First-principles data

Within r²SCAN, PdZr2Sc [I4/mmm] is found to have an interband ε2 (3 eV) of 11 and an interband ε2 (5 eV) of 9.2. CuPdRhHf [Pmmm] was studied in r²SCAN, where its interband ε2 (0.5 eV) equals 5.1, its interband ε2 (0.75 eV) equals 7.5, its interband ε2 (1 eV) equals 12, its interband ε2 (1.25 eV) equals 16, its interband ε2 (1.5 eV) equals 20 and its interband ε2 (2 eV) equals 34. Within r²SCAN, Co2La3 [R-3c] is found to have an interband ε2 (0.5 eV) of 53, an interband ε2 (0.75 eV) of 41, an interband ε2 (1 eV) of 42, an interband ε2 (1.25 eV) of 39, an interband ε2 (1.5 eV) of 30 and an interband ε2 (2 eV) of 25. Within r²SCAN, Au4Mg4Sr3 [Immm] is found to have an interband ε2 (0.5 eV) of 95, an interband ε2 (0.75 eV) of 69, an interband ε2 (1 eV) of 44, an interband ε2 (1.25 eV) of 32, an interband ε2 (1.5 eV) of 21 and an interband ε2 (2 eV) of 10. Within r2SCAN+rVV10, Sb3As [Pmm2] is found to have an interband ε2 (0.5 eV) of 104, an interband ε2 (0.75 eV) of 72, an interband ε2 (1 eV) of 65, an interband ε2 (1.25 eV) of 47, an interband ε2 (1.5 eV) of 43 and an interband ε2 (2 eV) of 38. Within r²SCAN, Al9CaSr4 [R-3m] is found to have an interband ε2 (3 eV) of 14 and an interband ε2 (5 eV) of 4.8. Within r²SCAN, V2Rh9Cu [P4/mmm] is found to have an interband ε2 (0.5 eV) of 110, an interband ε2 (0.75 eV) of 92, an interband ε2 (1 eV) of 91, an interband ε2 (1.25 eV) of 82, an interband ε2 (1.5 eV) of 72 and an interband ε2 (2 eV) of 48. Within r²SCAN, SnGa5In [P4/mmm] is found to have an interband ε2 (0.5 eV) of 154, an interband ε2 (0.75 eV) of 122, an interband ε2 (1 eV) of 85, an interband ε2 (1.25 eV) of 58, an interband ε2 (1.5 eV) of 41 and an interband ε2 (2 eV) of 22. PtIr2La6 [P-31m] was studied in r²SCAN, where its interband ε2 (0.5 eV) equals 64, its interband ε2 (0.75 eV) equals 45, its interband ε2 (1 eV) equals 31, its interband ε2 (1.25 eV) equals 24, its interband ε2 (1.5 eV) equals 23 and its interband ε2 (2 eV) equals 13. Ac2CaSi2 [P4/mbm] was studied in r²SCAN, where its interband ε2 (0.5 eV) equals 9.4, its interband ε2 (0.75 eV) equals 9.3, its interband ε2 (1 eV) equals 13, its interband ε2 (1.25 eV) equals 18, its interband ε2 (1.5 eV) equals 19 and its interband ε2 (2 eV) equals 23. AlGaNi2Fe2Mn2 [P-4m2] was studied in r²SCAN, where its interband ε2 (0.5 eV) equals 68, its interband ε2 (0.75 eV) equals 44, its interband ε2 (1 eV) equals 35, its interband ε2 (1.25 eV) equals 24, its interband ε2 (1.5 eV) equals 23 and its interband ε2 (2 eV) equals 19. Within r²SCAN, Al3CuSc2 [R-3m] is found to have an interband ε2 (0.5 eV) of 67, an interband ε2 (0.75 eV) of 41, an interband ε2 (1 eV) of 24, an interband ε2 (1.25 eV) of 17, an interband ε2 (1.5 eV) of 23 and an interband ε2 (2 eV) of 15. La4As2SeS [Imma] was studied in r2SCAN+rVV10, where its interband ε2 (3 eV) equals 5.2 and its interband ε2 (5 eV) equals 7.4. Within r²SCAN, MgPd6Si4 [P-6m2] is found to have an interband ε2 (3 eV) of 15 and an interband ε2 (5 eV) of 6.8. Within r²SCAN, Al2Ni6Nb3 [Im-3m] is found to have an interband ε2 (3 eV) of 16 and an interband ε2 (5 eV) of 8.0. La4AsNSe2 [P2/m] was studied in r2SCAN+rVV10, where its interband ε2 (3 eV) equals 4.6 and its interband ε2 (5 eV) equals 7.1.